Calculated properties

PBEsol on HSE06 geometries run on beta-Si3N4, Pt_Si defect, charge +1, spin 1/2, about Cs symmetry, nucleus: N with 3 Si at 1.71 to 1.73 Å, 4.39 Å from the atom with the most spin finished: isotropic ¹⁴N hfcc = 3.46 MHz, ¹⁴N dipolar HFCC A_dip (A∥ = A_iso + 2A_dip) = 1.55 MHz, ¹⁴N NQCC = -1.88 MHz, site spin magnetisation (Voronoi-cell integration) = 0.029 electrons